Computed values

Within TPSS, LaNbVSi2C (P4/mmm) ((1,1) superlattice) is found to have a density of states within about 0.4 eV of the Fermi level of 0.596 states/eV per atom.

Within GGA-PBEsol, TiMoMgC (P63mc) is found to have a density of states within about 0.4 eV of the Fermi level of 0.652 states/eV per atom.

MgIrRuCoC (Pmm2) (2 + 2 superlattice) was studied in r2SCAN meta-GGA, where its density of states within about 0.4 eV of the Fermi level equals 0.649 states/eV per atom.

Cr2Ru2Fe2InGa (P-4m2) (1 + 1 superlattice) was studied in r2SCAN meta-GGA, where its density of states within about 0.4 eV of the Fermi level equals 0.904 states/eV per atom, its spin polarisation near the Fermi level equals 1.27 % and its largest spin moment on one atom equals 2.618 μB.

Within r2SCAN meta-GGA, HfTaMn2 (P4/mmm) is found to have a density of states within about 0.4 eV of the Fermi level of 0.739 states/eV per atom, a spin polarisation near the Fermi level of -50.09 % and a largest spin moment on one atom of 0.515 μB.

Within HSE06 hybrid DFT, PdRu (P-3m1) ((2,2) superlattice) is found to have a density of states within about 0.4 eV of the Fermi level of 0.810 states/eV per atom.

Within HSE06 hybrid DFT, HfTiO (P2/m) (1 + 1 superlattice) is found to have a density of states within about 0.4 eV of the Fermi level of 0.235 states/eV per atom.

Within HSE12, Zr3Cd (Pm-3n) is found to have a density of states within about 0.4 eV of the Fermi level of 0.507 states/eV per atom.

TiTa (Pmmn) was studied in r2SCAN meta-GGA, where its density of states within about 0.4 eV of the Fermi level equals 1.317 states/eV per atom.

Within HSE06+D3(BJ), 1T-TaSe2 (P-3m1) is found to have a density of states within about 0.4 eV of the Fermi level of 0.393 states/eV per atom.

ordered YSi1.5Ge1.5 (Amm2) ((1,1) superlattice) was studied in HSE06 hybrid DFT, where its density of states within about 0.4 eV of the Fermi level equals 0.273 states/eV per atom.

Mo4Rh2CoNi (Pmm2) ((1,1) superlattice) was studied in GGA-PBEsol (remark: doubtful: the average over energy may be far from the value at the Fermi level itself, and can even change the other way), where its density of states within about 0.4 eV of the Fermi level equals 0.783 states/eV per atom.